{"formula": "Co4PtRh3", "sg": "R3m", "case": "at 2.5 GPa", "xc": "GGA-PBEsol", "mean atomic volume [Å³/atom]": 12.3}
{"formula": "AuCoO2", "sg": "P6_3/mmc", "case": "uniaxial [0001] strain of -2.25%", "xc": "GGA-PBEsol", "mean atomic volume [Å³/atom]": 10.7}
{"formula": "Co5Pd", "sg": "P-3m1", "xc": "GGA-PBEsol", "net spin moment [μ_B/atom]": 1.45}
{"formula": "K3NbO2SeS", "sg": "Cmc2_1", "xc": "GGA-PBEsol", "average electron effective mass [m₀]": 1.10}
{"formula": "C6Al2Cl10N2S4", "sg": "P-1", "case": "at 4.5 GPa", "xc": "rVV10", "remark": "doubtful", "m_h* (harmonic average over directions) [m₀]": 3.928}
{"formula": "SrCaPd2Cd4Si2", "sg": "C2", "xc": "PET-OMAD-S (machine-learned potential)", "G_VRH [GPa]": 21.29, "Young's modulus (Voigt–Reuss–Hill average) [GPa]": 57.70, "Poisson's ratio ν_H in the Hill approximation": 0.355, "polycrystalline P-wave velocity [km/s]": 3.767, "S-wave velocity of the polycrystalline material [km/s]": 1.786, "Debye temperature (elastic) [K]": 216.6}
{"formula": "CsCdCO3H", "sg": "P-6m2", "xc": "vdW-DF-cx", "mean atomic volume [Å³/atom]": 15.5}
{"formula": "zirconium ditelluride", "sg": "R-3m", "xc": "DFT-LDA", "average DOS within approximately ±0.2 eV of the Fermi level [states/eV per atom]": 0.312, "average Fermi velocity [10⁵ m/s]": 4.607, "G_VRH [GPa]": 13.97, "Young's modulus (Voigt–Reuss–Hill average) [GPa]": 36.72, "elastic tensor component C11 [GPa]": 76.47, "elastic tensor component C12 [GPa]": 18.66}
{"formula": "UPdAu4", "sg": "F-43m", "xc": "r2SCAN meta-GGA", "mean atomic volume [Å³/atom]": 19.0}
{"formula": "Bi2Te3", "sg": "P-3m1", "case": "+2% biaxial strain in the (0001) plane, other dimensions held", "experiment": "unstrained Bi2Te3 (tetradymite, R-3m): electron mass = 0.58 m_e (density-of-states)", "xc": "rev-vdW-DF2", "average electron effective mass [m₀]": 0.11}
{"formula": "PtSSe", "sg": "R3m", "case": "12% unlike-species pairs, R3m ordering", "xc": "r2SCAN+D3(BJ)", "mass density [g/cc]": 8.272, "nearest-neighbor distance averaged over all atoms [Å]": 2.442, "lattice constant a [Å]": 3.621, "unit cell dimension c [Å]": 64.95}
{"formula": "TiMnAs", "sg": "P-62m", "xc": "r2SCAN meta-GGA", "remark": "doubtful", "E_form [eV atom⁻¹]": -0.73}
{"formula": "AgAlClBr3", "sg": "P1", "xc": "MS2", "remark": "doubtful", "m_h* (harmonic average over directions) [m₀]": 2.754}
{"formula": "silica", "sg": "I4_1/amd", "case": "initial space group I41/amd", "experiment": "SiO2 (alpha, P3121): formation enthalpy = -910.94 kJ/mol (298 K)", "xc": "MACE-MPA-0+D3(BJ) (machine-learned potential)", "E_form [eV atom⁻¹]": -2.94}
{"formula": "plutonium triiodide", "case": "ultrathin sheet", "xc": "r2SCAN meta-GGA", "CBM depth below vacuum [eV]": 5.35}
{"formula": "Y4Au4SiGe3", "sg": "Cm", "xc": "HISS", "calculated band gap [eV]": 0.00}